crystal	space group	system	theory	remark	result	lab value
Ni2GaBi(100)	Pmn21	6.1 Å thick film	PBE	-	work function 4.40 eV	-
Na3AgIn2	Fd-3m	Au incorporated on the Ag sublattice (Au_Ag), sublattice concentration 1/4	AM05	-	density of states within about 0.4 eV of the Fermi level 0.349 states/eV per atom	-
NbFeSb	F-43m	neutral Sb-on-Fe antisite, 24-atom cell, from the pure elements	PW91	doubtful: it includes the strain energy of another functional's geometry	defect formation energy 8.59 eV	-
TaP4(001)	C2/c	8.3 Å thick film	PBEsol	-	density of states within about 0.2 eV of the Fermi level 0.438 states/eV per atom	-
TiVGe2Si2	C2	-	revPBE	doubtful: it includes the strain energy of another functional's geometry	energy of formation -0.30 eV/atom	-
rutile germanium(IV) oxide(001)	P42/mnm	8.7 Å thick film	PBE	-	mean distance to the nearest neighbour 1.845 Å; distance between the film's outermost nuclei 7.657 Å; shortest distance between two atoms 1.816 Å	-
LiI	-	(110) film, about 10 Å thick, with Ag for the outermost Li	HSE03	-	electron affinity 3.74 eV	-
MgZnS2	R3m	-	PBEsol	-	mean electron mass 0.19 m_e	-
TiRh	P-6m2	-	PBEsol	-	lattice constant a 2.856 Å; lattice constant c 4.129 Å; density 8.585 g/cm³; mean distance to the nearest neighbour 2.642 Å; shortest distance between two atoms 2.642 Å	TiRh (phase not stated): density 8.31 g/cm³
Be2BrCl3	Cm	-	rev-vdW-DF2	-	volume 22.9 Å³/atom	-
FeTeS(010)	Pmn21	9.7 Å thick film	PBEsol	doubtful	calculated band gap 0.00 eV	-
α-titanous chloride	-	neutral vacant Ti site (Va_Ti), 32-atom supercell	PBE+D3(BJ)	-	mean outward shift of the defect site's first shell of neighbours 0.051 Å; largest shift of a host atom 0.226 Å	-
Zr3TiO8	Fmm2	F incorporated on the O sublattice (F_O) (3-fold site), sublattice concentration 1/16	r2SCAN	-	net spin moment of the cell 1 μB; largest spin moment on one atom 0.453 μB	-
R-diniobium pentoxide(100)	-	19.3 Å thick film	RPBE	-	electron affinity 4.33 eV	Nb2O5 (phase not stated): electron affinity 4.25 eV
K3AgCr2O8	P-3m1	-	PBE	-	lattice constant a 5.942 Å; lattice constant c 7.665 Å; density 3.239 g/cm³; mean distance to the nearest neighbour 1.944 Å; mean distance from K to its nearest neighbour 2.740 Å	-
Ti4SiPd(11-20)	P-6m2	6.7 Å thick film	PBE	-	surface energy 1.87 J/m2	-